First-principles data

Calculations on MoO(HCl)N bound to the (001) face of β-Mo2N terminated by both molybdenum and nitrogen with rev-vdW-DF2 (remark: this method missed its lab check; some starts fell apart, so it may be short-lived) yield an E_f [Mo(s)/HCl(g)/NH3(g)/H2O(g)/H2(g) references] of -0.92 eV.